alpha-gallium(III) oxide, (01-12)-oriented surface by r²SCAN+U => surface energy 1.5 J/m²
Sc2MgO (P63/mmc), (10-12) surface by r2SCAN meta-GGA => surface energy 1.1 J/m²
GaCd2AgSe2S2 (#8), (001)-oriented surface by r²SCAN+rVV10 => surface energy 0.4 J/m²
InPd2Sc2 (#136), (101)-oriented surface by r2SCAN meta-GGA => surface energy 1.2 J/m²
PdDy2Tb (#62), (031)-oriented surface by DFT (PBEsol) => surface energy 1.2 J/m²
In2AuNi (#164), (11-20)-oriented surface, spin-unpolarized by RPBE => surface energy 0.6 J/m²
NdLiO2 (#14), (102)-oriented surface by r2SCAN meta-GGA => surface energy 1.0 J/m²
Zr4CdN3 (#194), (10-10)-oriented surface by r2SCAN meta-GGA => surface energy 1.8 J/m²
TaRu2 (Pnma), (011) surface by r2SCAN meta-GGA => surface energy 3.0 J/m²
Ca16VSi7O32 (P1), (001) surface by r2SCAN meta-GGA => surface energy 1.0 J/m²
W3TaB4 (#25), (111)-oriented surface by r2SCAN meta-GGA => surface energy 2.6 J/m²
Ni4Ge3Si (P21/m), (103) surface, no spin by r2SCAN meta-GGA => surface energy 1.7 J/m²
Sn11MnPb4Te16 (#8), (010)-oriented surface by r²SCAN+rVV10 => surface energy 0.5 J/m²
SrCu2Ga (R-3m), (0001) surface by r²SCAN+rVV10 => surface energy 1.0 J/m²
Mo12Li7S16 (#1), (010)-oriented surface by r2SCAN meta-GGA => surface energy 0.5 J/m²
Dy3InSe2 (P-3m1), (01-11) surface by r²SCAN+rVV10 (remark: perhaps lowered by a distortion) => surface energy 1.0 J/m²
Nb5Cr3Se20 (#6), (10-2)-oriented surface by r²SCAN+rVV10 => surface energy 0.3 J/m²
bismuth diselenide (#12), (001)-oriented surface by r²SCAN+D4 => surface energy 0.2 J/m²
NiZr6Sb2 (#189), (11-20)-oriented surface, spin-unpolarized by r2SCAN meta-GGA => surface energy 1.6 J/m²
SrCrO4 (I41/a), (114) surface, no spin by r2SCAN meta-GGA (remark: perhaps lowered by a distortion) => surface energy 0.5 J/m²
Zn5Ca2Si (#63), (111)-oriented surface by r2SCAN meta-GGA => surface energy 1.1 J/m²
HoTlTe4 (#125), (001)-oriented surface by r²SCAN+rVV10 (remark: may be polar) => surface energy 0.5 J/m²
ZnNi3C (#221), (211)-oriented surface, spin-unpolarized by r2SCAN meta-GGA => surface energy 2.0 J/m²
IrFe5 (#65), (021)-oriented surface by r2SCAN meta-GGA => surface energy 2.6 J/m²